{"formula": "monoclinic C9 F6 Na1 Sc7 Ta4 W1", "sg": "Cm", "xc": "DFT (r2SCAN)", "average volume per atom [Å³/atom]": 13}
{"formula": "cubic As1 Se3 Tb3", "sg": "Pm3̄m", "xc": "r2SCAN+rVV10", "average volume per atom [Å³/atom]": 27}